Calculated properties

Formula & Space group & Case & Theory & Result \\
\hline
TaTi2C2Si & P-6m2 & -0.8% uniaxial strain along [11-20] & r2SCAN meta-GGA & density of states within about 0.4 eV of the Fermi level 0.355 states/eV per atom; energy relative to the unstrained cell 0.746 meV/atom; uniaxial stress, positive in tension -2.177 GPa \\
Zr3Ta3Mo2Si4 & Amm2 & +1.2% shear strain between [100] and [001] & DFT (PBEsol) & density of states within about 0.4 eV of the Fermi level 0.643 states/eV per atom; energy relative to the unstrained cell 1.024 meV/atom; shear stress 1.675 GPa \\
Si6CGe5 & P3m1 & at 2 GPa & PW91 & density of states within about 0.4 eV of the Fermi level 0.081 states/eV per atom \\
Ru5Pt & Pmmn & +1.5% biaxial strain in the (001) plane & r2SCAN meta-GGA & density of states within about 0.4 eV of the Fermi level 0.959 states/eV per atom; energy relative to the unstrained cell 11.77 meV/atom; mean in-plane stress, positive in tension 9.122 GPa \\